At the HSE06@PBE level, a (100) surface slab of Al2O3 (ca. 12 Å thick, outermost aluminum exchanged for indium) shows an electron affinity (EA) of 3.11 eV.
At the revTPSS level, a (010) slab of Ga3InAs4 (Cm, #8) (4.1 Å thick film) shows an electron affinity (EA) of 3.63 eV.
According to DFT-PBEsol, the (010) surface of LaCN2Cl (P21/m) (4.0 Å film) has an electron affinity (EA) of 2.81 eV.
According to DFT-r2SCAN, a sheet of BiSbSeTe2 (C2/m) (3 layers) has an electron affinity (EA) of 4.46 eV.
At the PBE+D3(BJ) level, an atomically thin sheet of PtS2 (P-3m1, #164) (2-layer slab) shows an electron affinity (EA) of 4.71 eV.
According to DFT-r2SCAN, Pb substituting for In in a sheet of InGaSe2 (1 in 8) (remark: doubtful) has an electron affinity (EA) of 4.34 eV.
According to DFT-PBE, a (11-20) slab of PdTeSe (P3m1, #156) (3.9 Å thick film) has an electron affinity (EA) of 4.06 eV.
At the PBE+D3(BJ) level, the (110) surface of CuAlTe2 (I-42d) (8.5 Å film) shows an electron affinity (EA) of 4.13 eV.
At the HSE06@PBE level, a (100) slab of ferroelectric orthorhombic HfO2 (10.4 Å thick film) shows an electron affinity (EA) of 2.41 eV. When HfO2 (phase not stated) is measured, the electron affinity is 2.5 eV.
At the DFT (LDA) level, a sheet of Ge4SSeTe2 (Pm) (1 layer) shows an electron affinity (EA) of 3.98 eV.
According to PBE+D3(BJ), a (0001) slab of rhombohedral In2O3 (7.3 Å thick film) has an electron affinity (EA) of 5.04 eV. In experiments on In2O3 (Ia-3), the electron affinity is 4.5 eV.
According to PW91, a (11-20) slab of HgMg3STe3 (P3m1, #156) (8.9 Å thick film) has an electron affinity (EA) of 3.40 eV.
According to r2SCAN+D3(BJ), a sheet of Sn2PtSSe5 (Cm) (2 layers) (remark: doubtful) has an electron affinity (EA) of 4.62 eV.
According to PW91, a sheet of AlF3 has an electron affinity (EA) of 2.32 eV.
At the SCAN level, a sheet of BiSbSe2Te (R3m) (3 layers) shows an electron affinity (EA) of 4.87 eV.
At the DFT (LDA) level, a (100) slab of wurtzite-derived MgGeN2 (13.9 Å thick film) shows an electron affinity (EA) of 3.65 eV.